First-principles data

zinc-blende InP in F-43m, vacancy of P, net spin 0 μB at charge +1 and 1 μB at charge 0 | HSE06 + one-dimensional multiphonon theory (remark: one charge is never the lowest (negative U); other routes probably dominate; such values missed their lab check badly, and real capture can be far faster) | direct multiphonon capture cross-section at 300 K (electron capture at charge +1): 2.7e-15 cm² | direct multiphonon capture cross-section at 150 K (electron capture at charge +1): 1e-15 cm² | direct multiphonon capture cross-section at 450 K (electron capture at charge +1): 3.1e-15 cm² | direct multiphonon capture coefficient at 300 K (electron capture at charge +1): 1.1e-07 cm³/s | activation energy of the capture cross-section near 300 K (electron capture at charge +1): 0.02 eV
conversion of surface-bound cyclo[CCHCH₂CHCHCHCH₂CH] to cyclo[CCCH₂CHCHCHCH₂CH] by O adatoms, with OH* as co-product, on Rh(111) | RPBE//rev-vdW-DF2 | activation barrier from the separately adsorbed reactants: 1.36 eV
Cu in Fm-3m, free-standing 0.63 nm diameter [110] nanowire, 7 atoms per repeat | PBEsol on rescaled r²SCAN geometries | density of states at the Fermi level: 0.413 states/(eV atom)
amorphous Si₃N₄, surface groups: 4.3 NH₂/nm² + 4.3 NH/nm², reaction NH2* + nPrCOOH → C4H7O2* + NH3 (nPrCOOH = butanoic acid), 1.16 nm² surface unit cell, gas-phase pressure of 10 Pa | transition-state theory on optB88-vdW//r²SCAN+rVV10 (remark: r2SCAN+rVV10 missed its lab check on sticking probabilities; its edge-sharing tetrahedra may be unusually reactive; one patch of a glass that a learned potential made; the slab has a lower form) | log10 of the net rate per site in s⁻¹, ignoring competing reactions (150 °C): 1.4 | log10 of the net rate per site in s⁻¹, ignoring competing reactions (250 °C): 1.1 | log10 of the net rate per site in s⁻¹, ignoring competing reactions (350 °C): 0.8 | log10 of the net rate per site in s⁻¹, ignoring competing reactions (450 °C): 0.6
gas-phase ion-pair formation e⁻ + AsH(iPr) → As(iPr)⁺ + H⁻ + e⁻ | B2GP-PLYP-D3(BJ)//ωB97X-D3(BJ) (remark: not checked against measurements) | thermochemical threshold energy at 0 K: 10.25 eV
gas-phase oxidative addition of SiH₂Cl₂ to PtCl₂(CO)₂ to form PtH(SiHCl₂)Cl₂(CO)₂ | ωB97M-V//ωB97X-D3(BJ) (remark: this method missed its lab check on activation energies) | activation enthalpy at 298 K (from separated reactants, singlet path): 87.3 kJ/mol
gaseous LaCl3, name: lanthanum trichloride | B2GP-PLYP-D3(BJ)//ωB97X-D3(BJ) (remark: not checked against measurements) | adiabatic ionization energy: 10.11 eV | vertical electron affinity: 1.39 eV | adiabatic electron affinity: 1.47 eV | anion vertical detachment energy: 1.59 eV
the reaction CHNH* → CNH* + H* on Al/Ni-terminated NiAl(110) | rev-vdW-DF2 (remark: not checked against measurements) | reaction energy (each species adsorbed separately): 0.25 eV
clean Mo(110), Zn atom (bonded to 4 Mo of the surface) of the adsorbed product of the step ZnEt* → Zn* + Et* (earlier: ZnEt2 dissociates at its bond to Et), surface coverage 0.89 nm⁻² | RPBE ΔSCF on r²SCAN+rVV10 geometries (remark: not checked against measurements; the product may have lower forms) | core-level Zn 2p3/2 binding-energy shift (relative to Zn bonded to 2 C in gaseous ZnEt2, after adding the adsorbate-free surface's work function): -2.70 eV
Y-doped wurtzite AlN with Y on 16.7% of cation sites, film orientation (0001), 0% biaxial strain, single quasi-random Al₄₀Y₈N₄₈ supercell, mono-domain | r²SCAN+rVV10 (remark: not checked against measurements) | piezoelectric constant e33: 1.79 C/m² | piezoelectric constant e31: -0.74 C/m² | piezoelectric constant e15: -0.40 C/m² | piezoelectric constant e31,f of a clamped film: -1.47 C/m²
the gas-phase dissociative ionization e⁻ + Zr(OiPr) → Zr + OiPr⁺ (rearranged) + 2 e⁻ | r²SCAN-D4//ωB97X-D3(BJ) (remark: not checked against measurements; an atom's spin-orbit lowering may be too small) | thermochemical threshold energy at 0 K: 10.49 eV
α-quartz SiO2 in P3221, Ir on Si's site, net spin 2 μB at charge -3 and 1 μB at charge -4 | DD-r²SCAN (remark: the spin is unsure; an unsure charge correction) | transition level above valence band (-3/-4): 9.28 eV | transition level below conduction band (-3/-4): 1.30 eV
indium zinc oxide (amorphous, 1 In per 1 Zn), 13 O atoms (those within 4 Å of the defect) at an O vacancy holding two H (charge 0; as two H on metals; the missing O was bonded to 3 In and 1 Zn; nearest metals Zn at 1.9 Å, In at 2.1 Å, In at 2.2 Å, In at 2.7 Å and Zn at 3.2 Å) | r²SCAN (remark: not checked against measurements; a learned potential made the glass) | mean initial-state O 1s binding-energy shift (relative to the same atoms without the defect): -0.01 eV
N₂H₄* + F* → NH₂NH* + HF* on Ir(111) (11.6 F/nm² precoverage), A = 1.03 nm² | rev-vdW-DF2 (remark: this method missed its lab check on clean surfaces' barriers; a lower minimum lies just before the saddle) | activation barrier from the separately adsorbed reactants: 0.65 eV
V_O–NH complex near the a-SiO₂/a-InGaZnO₄ interface (model 2), 2.3 Å into the a-InGaZnO₄ from interface 1 | TASK (remark: one site in one model; a metastable level in HSE06; the glass itself may hold the carrier; the passivant doesn't stay bonded at the defect; includes a wider rearrangement of the stack; the same calculation in HSE06 missed its lab check) | transition level above valence band of amorphous InGaZnO4 (+2/+1): 0.99 eV | transition level above valence band of amorphous InGaZnO4 (+1/0): 0.05 eV
orthorhombic HfO₂ (hafnium oxide) in Pca2₁, vanadium on the Hf site | HSE | distance from the V atom to its nearest neighbour, O (charge -2): 2.09 Å | displacement of the V atom from the lattice site (charge -2): 0.25 Å
a-InGaZnO₄ (cooling rate 3 K/ps), O atom (bonded to 3 In and 1 Zn; 3.21 Å from the defect) at interstitial H (charge +1; as a hydroxyl; nearest metals In at 2.5 Å, In at 2.7 Å, In at 2.7 Å, Zn at 2.7 Å and Ga at 2.7 Å) | LAK on r²SCAN geometries (remark: such values missed their lab check; a learned potential made the glass) | quadrupole coupling C_Q of ¹⁷O: -2.16 MHz
clean Si(001)-2×1 terminated by a monolayer of Ge, reaction PH3(g) → PH2* + H* (dissociative adsorption) at the two atoms of one dimer (bare Ge and bare Ge), surface supercell of 2.36 nm² | transition-state theory on r²SCAN+rVV10 (remark: this method missed its lab check on barriers) | log10 of the rate constant of crossing the barrier in s⁻¹ (from the adsorbed state, 800 °C): 8.5 | log10 of the rate constant of crossing the barrier in s⁻¹ (from the adsorbed state, 1000 °C): 9.1
oxygen interstitial defect in a-Ga-Zn-O, Ga/Zn = 2/1, at a site where it rests at charge 0 as a peroxide ion, with O bonded to Ga at 1.89 Å, Zn at 2.10 Å, and O bonded to Ga at 1.95 Å, Zn at 2.16 Å, Zn at 2.22 Å | DD-PBE0 (remark: a learned potential made the glass; not checked against measurements, and a related check on crystals missed; a single hole may be bound too weakly; one site in one model; includes a lasting rearrangement of the glass) | effective correlation energy U: -0.90 eV
gaseous ZrCl4(OMe2) | PBE0-D3(BJ) | dipole moment: 5.51 D | HOMO energy: -8.83 eV | theoretical HOMO-LUMO gap: 6.48 eV | zero-point energy: 229.6 kJ/mol | standard entropy at 298 K: 479 J/(mol K) | harmonic wavenumber of the strongest infrared band: 402 cm-1
electron-impact ion-pair formation from gas-phase SiCl₃(NH₂) giving SiCl₂(NH₂)⁺ and Cl⁻ | B2GP-PLYP-D3(BJ)//ωB97X-D3(BJ) (remark: not checked against measurements) | thermochemical threshold energy at 0 K: 8.13 eV
the reaction CH3CHCH* → CH3CCH* + H* on Sc/Si-terminated ScSi(010) (axes c < a < b) | harmonic transition-state theory on optB88-vdW//rev-vdW-DF2 (remark: the same calculation in rev-vdW-DF2 missed its lab check on barriers; the program warned about an electronic state) | log10 of the forward rate constant in s⁻¹ (200 °C): 2.4 | log10 of the forward rate constant in s⁻¹ (300 °C): 4.3 | log10 of the forward rate constant in s⁻¹ (400 °C): 5.7 | log10 of the backward rate constant in s⁻¹ (300 °C, per site at unit coverages): 6.6
cluster of 2 W atoms on the 2×1-reconstructed Si(100) surface with one H adsorbed on each dimer atom, energetically lowest form found, including reactive binding to the surface | r²SCAN+rVV10 (remark: this method missed its lab check; an atom lies within the surface; includes the cost of raising sunken adatoms to the surface; it reacts with the surface, and a lower structure may well be missing) | binding energy per atom against isolated adatoms (positive if bound): 1.30 eV
the gas-phase dissociative ionization e⁻ + BMe2(NEt2) → BMe2⁺ + NEt2 + 2 e⁻ | r²SCAN-D4//ωB97X-D3(BJ) (remark: not checked against measurements) | thermochemical threshold energy at 0 K: 10.96 eV
clean (001) face of TiSi₂ in the C54 structure, surface Ti atom (bonded to 10 Si; 2.2 Å below the surface's top heavy atom; one of 4 alike) | PBEsol ΔSCF on r²SCAN+rVV10 geometries (remark: its lab check passed, but had no case like this; the thin slab distorts; the surface is metastable, as it has a lower form) | core-level Ti 2p3/2 binding-energy shift (relative to the substrate's own line): 0.01 eV
ionizing electron–InH(NH₂)₂ collision in the gas phase that yields the InH(NH₂) cation, a neutral NH₂ fragment and 2 free electrons | CCSD(T)//ωB97X-D3(BJ) (remark: not checked against measurements; a structure keeps a stray imaginary mode) | thermochemical threshold energy at 0 K: 9.86 eV
gas-phase reaction [Ti(OiPr)4]2 → 2 Ti(OiPr)4 | a collision-limit estimate on ωB97M(2)//PBE0-D3(BJ) (remark: not checked against measurements) | log10 of an upper bound on the high-pressure rate constant in s⁻¹ (200 °C): 11.4
aqueous reaction Si(NH₂)₃-N(SiH₃)₂ + H₂F₃⁻ (Si–N scission, SiN_x cluster model), associative attack at 1 molar etchant, with 3 more water molecules included explicitly | PBE0-D3(BJ)/SMD//B3LYP-D4 (remark: this method missed its lab check; probably overstates the barrier, as another protonated group would leave first; ωB97M-V's Si-N barriers are far below those from measured etch rates) | Gibbs energy barrier at 25 °C (largest rise from the reactants or any minimum reached first, even off the path): 78.4 kJ/mol | log10 of the Eyring rate per bond in s⁻¹ (25 °C, 1 mol/L of etchant): -0.9
4H-SiC, Pd_C defect, 4H, hexagonal carbon site, +2 charge state, defect density 1e20 cm⁻³, electron-phonon scattering neglected | HSE06 (partly with r²SCAN force constants) + T-matrix and Boltzmann transport (remark: the same calculation in r2SCAN missed its lab check on dopants that give free carriers; the defect's scattering is probably a little low; from a small supercell, whose images affect the defect strongly) | lattice thermal conductivity at 300 K (perpendicular to c): 173 W/(m K) | lattice thermal conductivity at 300 K (along c): 154 W/(m K)
hexagonal GaN (gallium nitride) in P6₃mc, Sc_Ga at the (11-20) prismatic stacking fault, fault vector 1/2[1-101], defect charge q = 0 | HSE06 on r²SCAN geometries (remark: not checked against measurements) | segregation energy (on the site nearest the fault plane, negative if bound): -0.165 eV
monatomic Cl adsorbed on the NH₂- and H-covered (10-10) face of AlN (one NH₂ on every outermost Al, one H on every outermost N), coverage of 1.08 nm⁻² | r²SCAN+rVV10 | shortest hydrogen bond (N-H···Cl, from the surface's H to the acceptor): 2.18 Å
solid W(C4H6)(CO)4 (C4H6 has SMILES C=CC=C), molecular crystal, P-1 symmetry, primitive-cell Z = 2, hypothetical structure with the Cr analogue as template | rev-vdW-DF2 (remark: this method missed its lab check on differences between like compounds; this functional's sublimation energies depend on the pseudopotentials) | static sublimation energy (no vibrations): 88.0 kJ/mol | sublimation enthalpy at 298 K: 82.5 kJ/mol | energy to separate the crystal into unrelaxed molecules: 90.4 kJ/mol | energy change of a free molecule on relaxing from its shape in the crystal: -2.4 kJ/mol